[r2SCAN+rVV10] Cu3AsTe4 (I-42m, #121), argon in an interstitial position: volume that one added Ar atom takes up = 23.1 Å³, change of the cell's net moment with one Ar atom added = 0.00 μB